Calculated properties

formula; symmetry; case; theory; remark; isotropic hyperfine constant a(²⁵Mg) [MHz]; anisotropic ²⁵Mg hyperfine coupling constant b (A∥ = a + 2b) [MHz]
rock-salt MgO; -; (V_Mg–Li_Mg) defect complex, charge -1, spin 1, about C2v symmetry, nucleus: Mg with 6 O at 2.03 to 2.15 Å, 2.1 Å from the atom with the most spin, mean of 2 alike; DD-PBE0 on HSE06 geometries; the isotropic part lacks core polarization; 1.24; -0.15
wurtzite AlN; P63mc; Mg on Al's site next to Zn on Al's site, charge +1, spin 3/2, about C1 symmetry, nucleus: Mg with 4 N at 1.98 to 2.25 Å, part of the defect, 2.25 Å from the atom with the most spin; r2SCAN on HSE06 geometries; "the ground state is unsure; the isotropic part lacks core polarization"; 3.67; -0.55